First-principles data

Crystal & Symmetry & Case & Functional & Surface energy [J/m2] \\
\hline
Cs4TeHI & I4mm & (100)-oriented surface, 14.1 Å thick film & PBEsol & 0.18 \\
Ti5Mo & P-1 & (110)-oriented surface, 5.3 Å thick film & EAM (force field) & 1.59 \\